Computed values

bare GaN(10-10), surface N atom (bonded to 3 Ga, and to O of the adsorbate; 0.1 Å below the adsorbate-free surface's top heavy atom) beside intact adsorbed O3, coverage 1.01 per nm² by r2SCAN on r2SCAN+rVV10 geometries (remark: at best metastable, as a reacted form is lower) -> ground-state Bader charge of N -0.91 e, Bader atomic charge q(N) in the core-hole final state, hole charge counted -0.82 e
amorphous 3:1:1 indium-gallium-zinc oxide, O atom (bonded to 1 In and 2 Ga; 3.27 Å from the defect) at an O vacancy with one H 2.8 Å away (charge -1; as H on metal; the missing O was bonded to 3 In and 1 Ga; the metals nearest to the vacant site are Ga at 1.4 Å, In at 2.0 Å, In at 2.5 Å, In at 3.6 Å and Ga at 3.9 Å) by DFT (r2SCAN) (remark: not checked against measurements; a learned potential made the glass; metals trap two of the electrons, and in HSE06 such forms are almost never as stable as charge +1; without the cell's charged background, about 0.2 eV higher per unit of positive charge; with the core hole its sign may differ) -> initial-state O 1s binding energy relative to the average for oxygen in the defect-free film 0.27 eV, initial-state O 1s core-level binding energy shift relative to the same atom in the defect-free structure -0.32 eV
gaseous HNiPr2, name: diisopropylamine by G0W0@ωB97X-D3(BJ)//ωB97X-D3(BJ) (remark: not checked against measurements) -> binding energy of occupied level 15 counted down from the HOMO, degenerate levels counted once 22.3 eV, binding energy of occupied level 16 counted down from the HOMO, degenerate levels counted once 23.5 eV, binding energy of occupied level 17 counted down from the HOMO, degenerate levels counted once 25.0 eV, binding energy of occupied level 18 counted down from the HOMO, degenerate levels counted once 28.0 eV
ZrO2(-111) (monoclinic, clean surface), ordered monolayer of the thiol C12H23F3S (R-SH → RS* + H*, R = 12,12,12-trifluorododecyl, H* on a surface anion) by rev-vdW-DF2 (remark: not checked against measurements; a small difference, which magnifies errors; at one density or more, protons moved, so the layer isn't quite the equation's product) -> differential reaction energy per molecule from 2.25 to 4.51 molecules/nm² (negative = favorable) -1.2 eV
GaAs (F-43m) with B on 1.56% of the Ga sites (3.4×10²⁰ cm⁻³), periodic array of neutral dopants, at the undoped r2SCAN lattice, no spin-orbit coupling by TASK on r2SCAN geometries (remark: not checked against measurements) -> conduction band velocity normalized to the undoped band's at the level one electron per dopant would reach (corrected for the dopant array's band folding) 1, unfolded CB spectral weight at EF assuming 1 e⁻ per dopant 97 %, B contribution to the conduction band at the energy reached by filling it with one electron per dopant 3.5 %, contribution of the replaced host atom to the conduction band before doping, at the Fermi level for one electron per dopant 1.0 %
nitrogen on the oxygen site with added hydrogen near the interface of a-Al2O3 on a-InGaZnO4, 2.7 Å into the amorphous Al2O3 from interface 1 by DFT (r2SCAN) (remark: one site in one model; includes a wider rearrangement of the stack; an unsure charge correction; the passivant doesn't stay bonded at the defect; its depth differs with its charge; not checked against measurements) -> H binding energy at fixed charge state q = +5 (free-atom reference, positive = bound) 3.93 eV, hydrogen binding energy (positive when bound, relative to the free atom) for EF at the top of the valence band of amorphous InGaZnO4 4.22 eV
cubic Y2O3 in Ia-3, pair made of hydrogen at an interstitial site and substitutional hafnium on the yttrium site (H_i–Hf_Y), charge -1, spin 1/2, on the Y site with 6 O at a mean 2.28 Å, about C1 symmetry, nucleus: Y with 6 O at 2.27 to 2.36 Å, 3.81 Å from the atom with the most spin by hybrid DFT (HSE06) -> net spin within the atom's Voronoi cell 0.129 electrons, PAW-sphere s spin population of the atom 0.007 electrons, site-projected net spin of p character (PAW sphere) 0.014 electrons, atomic d spin population ρd (PAW sphere) 0.068 electrons, f-electron spin density integrated over the atomic PAW sphere 0.002 electrons
amorphous Ga-Zn oxide (Ga:Zn = 2:1), Ga atom (with a share of the trapped electrons; neighbours O at 1.83, 1.89 and 1.90 Å; nearest metal Ga at 2.47 Å; 1.27 Å from the defect) at an O vacancy with one H 3.5 Å away (charge -1; as H on metal; the missing O was bonded to 2 Ga and 1 Zn; the metals nearest to the vacant site are Ga at 1.3 Å, Ga at 1.8 Å, Zn at 2.1 Å, Ga at 3.2 Å and Ga at 3.5 Å) by LAK ΔSCF on r2SCAN geometries (remark: not checked against measurements; a learned potential made the glass; metals trap two of the electrons; without the cell's charged background, about 0.2 eV higher per unit of positive charge) -> ΔBE(Ga 2p) relative to the Ga mean in the defect-free film -0.98 eV